Relaxed structures from a DFT study of CoCp2 adsorbed on Co/Si-terminated CoSi(100) precovered with 5.1 CH3 per nm²

They can include metastable forms and reference structures, such as a clean host or a free molecule. Learned potentials proposed many of the starting structures, and made any amorphous part.

A slab (C18Co65H34Si64, net moment 0.6 μB), relaxed in rev-vdW-DF2 with the first 64 atoms held:
181
Lattice="12.4992 0 0 0 12.4992 0 0 0 27.5" pbc="T T F"
Co 0 2.219 6
Co 6.25 2.219 6
Co 3.125 5.344 6
Co 9.374 5.344 6
Co 0 8.469 6
Co 6.25 8.469 6
Co 3.125 11.594 6
Co 9.374 11.594 6
Si 0.983 0 6.055
Si 7.232 0 6.055
Si 4.107 3.125 6.055
Si 10.357 3.125 6.055
Si 0.983 6.25 6.055
Si 7.232 6.25 6.055
Si 4.107 9.374 6.055
Si 10.357 9.374 6.055
Si 4.687 0.58 6.874
Si 10.937 0.58 6.874
Co 2.468 1.562 6.929
Co 8.718 1.562 6.929
Si 1.562 3.704 6.874
Si 7.812 3.704 6.874
Co 5.593 4.687 6.929
Co 11.842 4.687 6.929
Si 4.687 6.829 6.874
Si 10.937 6.829 6.874
Co 2.468 7.812 6.929
Co 8.718 7.812 6.929
Si 1.562 9.954 6.874
Si 7.812 9.954 6.874
Co 5.593 10.937 6.929
Co 11.842 10.937 6.929
Co 4.687 2.468 8.21
Co 10.937 2.468 8.21
Co 1.562 5.593 8.21
Co 7.812 5.593 8.21
Co 4.687 8.718 8.21
Co 10.937 8.718 8.21
Co 1.562 11.842 8.21
Co 7.812 11.842 8.21
Si 0.58 1.562 8.264
Si 6.829 1.562 8.264
Si 3.704 4.687 8.264
Si 9.954 4.687 8.264
Si 0.58 7.812 8.264
Si 6.829 7.812 8.264
Si 3.704 10.937 8.264
Si 9.954 10.937 8.264
Co 5.344 0 9.138
Co 11.594 0 9.138
Si 3.125 0.983 9.084
Si 9.374 0.983 9.084
Co 2.219 3.125 9.138
Co 8.469 3.125 9.138
Si 0 4.107 9.084
Si 6.25 4.107 9.084
Co 5.344 6.25 9.138
Co 11.594 6.25 9.138
Si 3.125 7.232 9.084
Si 9.374 7.232 9.084
Co 2.219 9.374 9.138
Co 8.469 9.374 9.138
Si 0 10.357 9.084
Si 6.25 10.357 9.084
Co 0.018 2.225 10.415
Co 6.269 2.227 10.414
Co 3.144 5.354 10.413
Co 9.393 5.35 10.414
Co 0.021 8.477 10.414
Co 6.267 8.477 10.414
Co 3.14 11.601 10.419
Co 9.393 11.601 10.414
Si 4.109 3.122 10.482
Si 10.359 3.119 10.487
Si 0.984 6.246 10.483
Si 7.234 6.245 10.484
Si 4.108 9.371 10.486
Si 10.359 9.369 10.481
Si 0.983 12.494 10.492
Si 7.233 12.497 10.483
Si 4.706 0.554 11.32
Si 10.957 0.556 11.319
Co 2.484 1.522 11.349
Co 8.736 1.523 11.348
Si 1.581 3.68 11.315
Si 7.832 3.68 11.319
Co 5.612 4.648 11.346
Co 11.86 4.644 11.349
Si 4.708 6.807 11.317
Si 10.956 6.801 11.318
Co 8.734 7.77 11.346
Si 1.584 9.933 11.321
Si 7.83 9.93 11.316
Co 5.61 10.896 11.35
Co 2.485 7.772 11.35
Co 11.863 10.895 11.35
Co 4.72 2.485 12.555
Co 10.968 2.479 12.567
Co 1.591 5.606 12.558
Co 7.842 5.608 12.563
Co 4.715 8.733 12.565
Co 10.964 8.725 12.553
Co 1.592 11.861 12.582
Co 7.838 11.86 12.56
Si 0.566 1.556 12.808
Si 6.814 1.56 12.79
Si 3.692 4.69 12.783
Si 9.939 4.682 12.792
Si 0.563 7.806 12.787
Si 6.815 7.811 12.79
Si 3.691 10.929 12.796
Si 9.933 10.934 12.769
Co 2.239 3.066 13.417
Co 8.482 3.058 13.423
Co 5.361 6.183 13.419
Co 11.607 6.18 13.421
Co 2.228 9.306 13.427
Co 8.487 9.307 13.416
Co 5.356 12.431 13.425
Co 11.597 12.428 13.428
Si 3.256 0.939 13.576
Si 9.495 0.928 13.583
Si 0.131 4.051 13.582
Si 6.377 4.053 13.581
Si 3.255 7.173 13.579
Si 9.502 7.175 13.581
Si 0.122 10.292 13.574
Si 6.383 10.3 13.579
C 2.671 1.748 15.24
H 8.439 2.73 15.22
H 2.231 2.824 15.182
H 11.568 5.841 15.223
H 5.322 5.857 15.215
H 2.169 8.944 15.21
H 8.448 8.982 15.213
C 11.878 10.965 15.227
H 11.429 12.034 15.179
H 5.326 12.089 15.223
C 8.856 1.653 15.263
C 5.734 4.778 15.258
C 11.993 4.767 15.265
C 2.606 7.875 15.259
C 8.864 7.904 15.258
C 5.763 11.02 15.264
H 11.044 10.347 15.593
H 8.039 1.063 15.705
H 1.889 1.171 15.749
H 4.915 4.192 15.699
H 11.181 4.173 15.71
H 1.794 7.271 15.691
H 8.047 7.317 15.703
H 4.966 10.415 15.722
H 3.557 1.867 15.883
H 9.719 7.977 15.947
H 6.627 11.109 15.94
H 9.707 1.729 15.958
H 0.349 4.847 15.953
H 6.587 4.849 15.951
H 3.452 7.965 15.958
H 0.169 11.05 15.983
H 2.455 11.349 16.053
H 12.389 1.06 16.667
C 2.576 11.215 17.128
H 1.184 9.523 17.592
H 4.029 0.34 17.675
C 0.029 0.915 17.737
C 1.911 10.254 17.936
C 3.409 12.004 17.991
H 1.585 2.454 18.245
H 11.19 11.679 18.189
C 11.896 12.428 18.539
C 0.929 1.652 18.577
Co 1.456 12.162 18.621
C 2.347 10.435 19.295
C 3.306 11.489 19.32
C 12.386 0.07 19.885
C 0.802 1.163 19.915
H 2.003 9.861 20.152
H 3.811 11.879 20.2
H 12.103 11.948 20.731
H 1.357 1.513 20.781

A slab (C18Co65H34Si64, net moment 0.2 μB), relaxed in rev-vdW-DF2 with the first 64 atoms held:
181
Lattice="12.4992 0 0 0 12.4992 0 0 0 27.5" pbc="T T F"
Co 0 2.219 6
Co 6.25 2.219 6
Co 3.125 5.344 6
Co 9.374 5.344 6
Co 0 8.469 6
Co 6.25 8.469 6
Co 3.125 11.594 6
Co 9.374 11.594 6
Si 0.983 0 6.055
Si 7.232 0 6.055
Si 4.107 3.125 6.055
Si 10.357 3.125 6.055
Si 0.983 6.25 6.055
Si 7.232 6.25 6.055
Si 4.107 9.374 6.055
Si 10.357 9.374 6.055
Si 4.687 0.58 6.874
Si 10.937 0.58 6.874
Co 2.468 1.562 6.929
Co 8.718 1.562 6.929
Si 1.562 3.704 6.874
Si 7.812 3.704 6.874
Co 5.593 4.687 6.929
Co 11.842 4.687 6.929
Si 4.687 6.829 6.874
Si 10.937 6.829 6.874
Co 2.468 7.812 6.929
Co 8.718 7.812 6.929
Si 1.562 9.954 6.874
Si 7.812 9.954 6.874
Co 5.593 10.937 6.929
Co 11.842 10.937 6.929
Co 4.687 2.468 8.21
Co 10.937 2.468 8.21
Co 1.562 5.593 8.21
Co 7.812 5.593 8.21
Co 4.687 8.718 8.21
Co 10.937 8.718 8.21
Co 1.562 11.842 8.21
Co 7.812 11.842 8.21
Si 0.58 1.562 8.264
Si 6.829 1.562 8.264
Si 3.704 4.687 8.264
Si 9.954 4.687 8.264
Si 0.58 7.812 8.264
Si 6.829 7.812 8.264
Si 3.704 10.937 8.264
Si 9.954 10.937 8.264
Co 5.344 0 9.138
Co 11.594 0 9.138
Si 3.125 0.983 9.084
Si 9.374 0.983 9.084
Co 2.219 3.125 9.138
Co 8.469 3.125 9.138
Si 0 4.107 9.084
Si 6.25 4.107 9.084
Co 5.344 6.25 9.138
Co 11.594 6.25 9.138
Si 3.125 7.232 9.084
Si 9.374 7.232 9.084
Co 2.219 9.374 9.138
Co 8.469 9.374 9.138
Si 0 10.357 9.084
Si 6.25 10.357 9.084
Co 0.019 2.229 10.414
Co 6.271 2.227 10.406
Co 3.143 5.353 10.405
Co 9.386 5.351 10.423
Co 0.015 8.481 10.423
Co 6.263 8.473 10.42
Co 3.137 11.591 10.423
Co 9.399 11.598 10.409
Si 4.112 3.12 10.471
Si 10.355 3.128 10.478
Si 0.983 6.249 10.495
Si 7.234 6.237 10.5
Si 4.111 9.376 10.482
Si 10.353 9.37 10.496
Si 0.985 12.494 10.484
Si 7.239 12.487 10.482
Si 4.706 0.542 11.309
Si 10.95 0.558 11.315
Co 2.481 1.511 11.347
Co 8.739 1.51 11.343
Si 1.585 3.682 11.313
Si 7.817 3.681 11.328
Co 5.61 4.652 11.341
Si 4.693 6.816 11.303
Si 10.956 6.804 11.32
Co 2.462 7.806 11.346
Si 1.575 9.934 11.335
Si 7.838 9.929 11.318
Co 5.62 10.896 11.341
Co 11.84 10.938 11.324
Co 11.87 4.647 11.352
Co 8.738 7.76 11.363
Co 4.705 2.455 12.531
Co 10.969 2.464 12.54
Co 1.619 5.607 12.583
Co 7.824 5.592 12.608
Co 4.707 8.739 12.57
Co 10.968 8.726 12.588
Co 1.597 11.84 12.588
Co 7.868 11.85 12.562
Si 0.573 1.557 12.768
Si 6.81 1.577 12.759
Si 3.726 4.625 12.762
Si 9.932 4.681 12.784
Si 0.579 7.776 12.842
Si 6.819 7.802 12.795
Si 3.7 10.912 12.803
Si 9.976 10.93 12.901
Co 8.507 3.043 13.394
Co 2.233 3.051 13.42
Co 5.372 6.16 13.395
Co 11.596 6.174 13.422
Co 8.478 9.302 13.411
Si 0.051 10.312 13.449
Co 5.366 12.425 13.414
Si 3.264 7.126 13.51
Co 11.637 12.419 13.53
Si 3.257 0.918 13.582
Si 9.505 0.917 13.577
Si 0.129 4.043 13.581
Si 9.489 7.166 13.604
Co 2.195 9.268 13.578
Si 6.379 10.305 13.587
Si 6.369 4.03 13.722
H 5.211 6.196 15.13
C 8.797 1.631 15.224
C 2.679 1.722 15.246
H 8.43 2.723 15.174
H 2.273 2.811 15.187
H 11.582 5.859 15.212
C 4.116 6.58 15.185
H 8.481 9.003 15.22
H 5.449 12.229 15.198
C 11.993 4.777 15.259
C 8.887 7.923 15.281
C 5.901 11.162 15.27
C 11.748 0.417 15.451
H 3.741 9.336 15.517
H 7.933 1.066 15.601
H 11.627 1.498 15.612
C 5.897 3.648 15.556
H 1.701 7.498 15.592
H 11.174 4.197 15.711
H 3.565 5.763 15.676
H 8.075 7.344 15.744
C 1.618 8.57 15.735
C 2.69 9.561 15.665
H 0.261 0.129 15.759
H 1.876 1.183 15.764
H 6.08 2.585 15.777
H 4.836 3.861 15.754
H 6.84 11.306 15.824
H 3.565 1.823 15.891
H 0.35 4.848 15.948
H 4.222 7.439 15.86
H 5.18 10.619 15.896
H 9.59 1.671 15.982
H 9.748 8.007 15.962
H 11.018 12.369 16.071
H 6.517 4.265 16.23
C 2.237 10.71 16.424
C 0.525 9.164 16.471
H 2.816 11.618 16.58
H 12.068 8.683 16.663
C 0.889 10.492 16.841
H 0.261 11.199 17.375
Co 2.115 9.159 17.729
H 2.804 6.47 18.244
H 4.777 8.324 18.211
C 2.759 7.458 18.695
C 3.8 8.437 18.676
C 3.315 9.608 19.34
C 1.635 8.021 19.381
H 0.678 7.532 19.543
H 3.86 10.54 19.468
C 1.981 9.346 19.789
H 1.333 10.046 20.309

A slab (C18Co65H34Si64, net moment 0.6 μB), relaxed in rev-vdW-DF2 with the first 64 atoms held:
181
Lattice="12.4992 0 0 0 12.4992 0 0 0 27.5" pbc="T T F"
Co 0 2.219 6
Co 6.25 2.219 6
Co 3.125 5.344 6
Co 9.374 5.344 6
Co 0 8.469 6
Co 6.25 8.469 6
Co 3.125 11.594 6
Co 9.374 11.594 6
Si 0.983 0 6.055
Si 7.232 0 6.055
Si 4.107 3.125 6.055
Si 10.357 3.125 6.055
Si 0.983 6.25 6.055
Si 7.232 6.25 6.055
Si 4.107 9.374 6.055
Si 10.357 9.374 6.055
Si 4.687 0.58 6.874
Si 10.937 0.58 6.874
Co 2.468 1.562 6.929
Co 8.718 1.562 6.929
Si 1.562 3.704 6.874
Si 7.812 3.704 6.874
Co 5.593 4.687 6.929
Co 11.842 4.687 6.929
Si 4.687 6.829 6.874
Si 10.937 6.829 6.874
Co 2.468 7.812 6.929
Co 8.718 7.812 6.929
Si 1.562 9.954 6.874
Si 7.812 9.954 6.874
Co 5.593 10.937 6.929
Co 11.842 10.937 6.929
Co 4.687 2.468 8.21
Co 10.937 2.468 8.21
Co 1.562 5.593 8.21
Co 7.812 5.593 8.21
Co 4.687 8.718 8.21
Co 10.937 8.718 8.21
Co 1.562 11.842 8.21
Co 7.812 11.842 8.21
Si 0.58 1.562 8.264
Si 6.829 1.562 8.264
Si 3.704 4.687 8.264
Si 9.954 4.687 8.264
Si 0.58 7.812 8.264
Si 6.829 7.812 8.264
Si 3.704 10.937 8.264
Si 9.954 10.937 8.264
Co 5.344 0 9.138
Co 11.594 0 9.138
Si 3.125 0.983 9.084
Si 9.374 0.983 9.084
Co 2.219 3.125 9.138
Co 8.469 3.125 9.138
Si 0 4.107 9.084
Si 6.25 4.107 9.084
Co 5.344 6.25 9.138
Co 11.594 6.25 9.138
Si 3.125 7.232 9.084
Si 9.374 7.232 9.084
Co 2.219 9.374 9.138
Co 8.469 9.374 9.138
Si 0 10.357 9.084
Si 6.25 10.357 9.084
Co 0.019 2.228 10.414
Co 6.27 2.227 10.413
Co 3.144 5.352 10.415
Co 9.393 5.352 10.415
Co 0.018 8.476 10.413
Co 6.267 8.475 10.418
Co 3.144 11.602 10.414
Co 9.392 11.601 10.415
Si 4.109 3.121 10.483
Si 10.36 3.121 10.485
Si 0.984 6.245 10.484
Si 7.233 6.247 10.486
Si 4.109 9.369 10.488
Si 10.357 9.371 10.484
Si 0.984 12.497 10.484
Si 7.233 12.494 10.485
Si 4.707 0.553 11.317
Si 10.956 0.556 11.319
Co 2.485 1.522 11.348
Co 8.737 1.52 11.347
Si 1.582 3.68 11.32
Si 7.837 3.682 11.314
Co 5.611 4.646 11.35
Co 11.861 4.646 11.349
Si 4.707 6.804 11.323
Si 10.956 6.806 11.318
Co 2.487 7.772 11.348
Si 1.581 9.933 11.314
Si 7.831 9.928 11.321
Co 11.859 10.898 11.346
Co 8.735 7.772 11.35
Co 5.611 10.894 11.351
Co 4.716 2.477 12.556
Co 10.969 2.483 12.562
Co 1.591 5.608 12.563
Co 7.842 5.61 12.565
Co 4.716 8.73 12.572
Co 10.965 8.736 12.56
Co 1.592 11.859 12.561
Co 7.841 11.856 12.564
Si 0.566 1.56 12.792
Si 6.816 1.558 12.789
Si 3.687 4.682 12.786
Si 9.942 4.687 12.791
Si 0.562 7.812 12.778
Si 6.814 7.804 12.8
Si 3.689 10.937 12.79
Si 9.939 10.934 12.791
Co 2.235 3.059 13.425
Co 8.491 3.056 13.412
Co 5.349 6.178 13.431
Co 11.612 6.184 13.419
Co 2.229 9.315 13.417
Co 8.481 9.306 13.426
Co 5.359 12.433 13.422
Co 11.607 12.433 13.421
Si 3.252 0.928 13.582
Si 9.504 0.927 13.583
Si 6.388 4.037 13.555
Si 0.129 4.053 13.585
Si 3.241 7.182 13.583
Si 9.508 7.178 13.578
Si 0.124 10.305 13.577
Si 6.377 10.303 13.585
H 2.199 2.732 15.221
H 8.45 2.733 15.211
C 5.737 4.692 15.244
H 5.286 5.752 15.226
H 11.573 5.856 15.218
C 2.527 7.935 15.227
H 2.142 9.032 15.174
H 8.449 8.973 15.225
H 5.328 12.12 15.214
H 11.571 12.104 15.218
C 2.617 1.654 15.263
C 8.863 1.654 15.26
C 11.986 4.777 15.263
C 8.884 7.902 15.261
C 5.723 11.033 15.258
C 11.99 11.027 15.259
H 4.935 4.056 15.646
H 1.668 7.37 15.618
H 1.802 1.065 15.71
H 8.045 1.067 15.702
H 11.167 4.189 15.702
H 8.082 7.299 15.709
H 11.176 10.437 15.704
H 4.886 10.457 15.681
H 6.582 4.759 15.947
H 9.743 7.986 15.944
H 0.347 11.103 15.945
H 3.473 1.727 15.951
H 9.716 1.728 15.952
H 0.338 4.846 15.959
H 3.333 7.989 15.971
H 6.564 11.087 15.966
H 5.61 7.752 16.294
H 3.127 5.442 16.513
C 5.666 7.787 17.383
C 3.178 5.478 17.6
H 7.14 6.153 17.853
H 4.2 9.391 17.924
H 4.738 3.927 18.072
H 1.746 7.116 18.124
C 6.478 6.938 18.211
C 4.931 8.65 18.237
C 4.035 4.676 18.429
C 2.451 6.354 18.447
Co 4.495 6.667 18.699
C 6.279 7.31 19.574
C 5.285 8.335 19.594
C 3.803 5.027 19.792
C 2.859 6.099 19.802
H 6.745 6.85 20.44
H 4.875 8.809 20.483
H 4.309 4.611 20.659
H 2.499 6.625 20.682

A slab (C18Co65H34Si64), relaxed in rev-vdW-DF2 with the first 64 atoms held:
181
Lattice="12.4992 0 0 0 12.4992 0 0 0 27.5" pbc="T T F"
Co 0 2.219 6
Co 6.25 2.219 6
Co 3.125 5.344 6
Co 9.374 5.344 6
Co 0 8.469 6
Co 6.25 8.469 6
Co 3.125 11.594 6
Co 9.374 11.594 6
Si 0.983 0 6.055
Si 7.232 0 6.055
Si 4.107 3.125 6.055
Si 10.357 3.125 6.055
Si 0.983 6.25 6.055
Si 7.232 6.25 6.055
Si 4.107 9.374 6.055
Si 10.357 9.374 6.055
Si 4.687 0.58 6.874
Si 10.937 0.58 6.874
Co 2.468 1.562 6.929
Co 8.718 1.562 6.929
Si 1.562 3.704 6.874
Si 7.812 3.704 6.874
Co 5.593 4.687 6.929
Co 11.842 4.687 6.929
Si 4.687 6.829 6.874
Si 10.937 6.829 6.874
Co 2.468 7.812 6.929
Co 8.718 7.812 6.929
Si 1.562 9.954 6.874
Si 7.812 9.954 6.874
Co 5.593 10.937 6.929
Co 11.842 10.937 6.929
Co 4.687 2.468 8.21
Co 10.937 2.468 8.21
Co 1.562 5.593 8.21
Co 7.812 5.593 8.21
Co 4.687 8.718 8.21
Co 10.937 8.718 8.21
Co 1.562 11.842 8.21
Co 7.812 11.842 8.21
Si 0.58 1.562 8.264
Si 6.829 1.562 8.264
Si 3.704 4.687 8.264
Si 9.954 4.687 8.264
Si 0.58 7.812 8.264
Si 6.829 7.812 8.264
Si 3.704 10.937 8.264
Si 9.954 10.937 8.264
Co 5.344 0 9.138
Co 11.594 0 9.138
Si 3.125 0.983 9.084
Si 9.374 0.983 9.084
Co 2.219 3.125 9.138
Co 8.469 3.125 9.138
Si 0 4.107 9.084
Si 6.25 4.107 9.084
Co 5.344 6.25 9.138
Co 11.594 6.25 9.138
Si 3.125 7.232 9.084
Si 9.374 7.232 9.084
Co 2.219 9.374 9.138
Co 8.469 9.374 9.138
Si 0 10.357 9.084
Si 6.25 10.357 9.084
Co 0.024 2.221 10.427
Co 6.253 2.227 10.425
Co 3.148 5.347 10.415
Co 9.39 5.341 10.424
Co 0.023 8.471 10.411
Co 6.268 8.47 10.413
Co 3.138 11.617 10.413
Co 9.391 11.604 10.416
Si 0.986 0.009 10.488
Si 7.225 0 10.488
Si 4.098 3.105 10.518
Si 10.368 3.121 10.486
Si 0.988 6.244 10.475
Si 7.238 6.246 10.479
Si 4.107 9.373 10.476
Si 10.36 9.369 10.475
Si 4.696 0.555 11.335
Si 10.972 0.567 11.313
Co 8.72 1.562 11.323
Si 1.587 3.686 11.316
Si 7.818 3.688 11.316
Co 5.596 4.674 11.318
Si 4.706 6.805 11.313
Si 10.959 6.8 11.309
Co 2.49 7.768 11.343
Co 8.736 7.762 11.347
Si 1.578 9.929 11.306
Si 7.83 9.922 11.31
Co 5.61 10.883 11.343
Co 11.847 10.905 11.346
Co 2.484 1.541 11.401
Co 11.873 4.641 11.352
Co 1.609 5.606 12.548
Co 4.712 8.704 12.546
Co 1.563 11.837 12.549
Co 4.711 2.458 12.646
Co 10.986 2.493 12.592
Co 7.843 5.591 12.58
Co 10.964 8.721 12.552
Co 7.84 11.848 12.572
Si 6.84 1.521 12.847
Si 3.733 4.687 12.848
Si 9.95 4.678 12.774
Si 0.563 7.814 12.775
Si 6.811 7.788 12.778
Si 3.674 10.946 12.769
Si 9.947 10.885 12.764
Si 0.599 1.544 12.858
Si 9.468 0.877 13.398
Si 6.305 4.037 13.446
Co 11.612 6.183 13.411
Co 2.23 9.306 13.406
Co 8.476 9.293 13.416
Co 5.37 12.405 13.398
Co 8.468 3.033 13.526
Co 2.278 3.085 13.488
Co 5.391 6.122 13.545
Co 11.565 12.439 13.452
Si 0.149 4.061 13.584
Si 3.255 7.165 13.581
Si 9.502 7.174 13.578
Si 0.118 10.29 13.568
Si 6.365 10.268 13.573
Si 3.246 0.899 13.741
H 9.137 2.736 15.025
C 11.993 4.81 15.244
H 11.588 5.894 15.191
C 2.559 7.894 15.229
H 2.148 8.976 15.176
H 8.481 9.024 15.193
H 5.369 12.078 15.207
C 8.893 7.939 15.251
C 5.765 10.997 15.26
C 11.967 10.972 15.263
H 11.537 12.039 15.254
C 2.577 3.626 15.395
C 5.489 6.412 15.518
C 2.752 0.473 15.557
C 8.176 3.153 15.555
H 2.451 4.705 15.573
H 1.72 7.31 15.635
H 3.599 3.343 15.692
H 11.165 4.23 15.672
H 8.084 7.383 15.741
H 5.468 7.491 15.741
H 4.947 10.426 15.721
H 11.159 10.351 15.677
H 2.871 11.889 15.716
H 1.706 0.748 15.762
H 7.056 1.231 15.932
H 6.442 5.995 15.874
H 9.767 8.036 15.914
H 6.632 11.058 15.937
H 1.857 3.076 16.025
H 0.327 4.883 15.957
H 3.374 7.965 15.963
H 0.317 11.036 15.96
H 4.672 5.91 16.06
H 3.405 1.021 16.255
C 7.335 2.222 16.289
H 9.031 5.11 16.276
H 11.322 1.863 16.364
C 8.372 4.265 16.465
H 9.617 12.433 17.17
C 10.773 1.849 17.305
C 6.851 2.853 17.475
Co 8.865 2.611 17.567
C 7.505 4.119 17.592
C 9.867 0.833 17.729
H 6.135 2.431 18.178
H 11.307 3.818 18.246
C 10.753 2.884 18.296
H 7.376 4.837 18.398
C 9.328 1.213 19.009
C 9.884 2.474 19.362
H 8.6 0.647 19.584
H 9.66 3.047 20.258
